Simulation summary

ScZn2Ge3 (space group P3m1) by DFT-r2SCAN => density 5.70 g cm⁻³, energy relative to the most stable decomposition products 32 meV per atom, cohesive energy per atom 3.39 eV atom⁻¹, electronic DOS g(E_F) 0.16 per eV per atom
FeGeAs (space group Pmn21) by DFT-r2SCAN => density 7.03 g cm⁻³, energy relative to the most stable decomposition products 136 meV per atom, cohesive energy per atom 3.75 eV atom⁻¹, electronic DOS g(E_F) 0.15 per eV per atom
Cs4MnCl6 (space group R-3c, No. 167) by r2SCAN+U+rVV10 => density 3.50 g cm⁻³, energy relative to the most stable decomposition products 19 meV per atom
CdZn4O5 (space group Cmc21) by DFT-r2SCAN => density 6.00 g cm⁻³, energy relative to the most stable decomposition products 20 meV per atom, cohesive energy per atom 3.66 eV atom⁻¹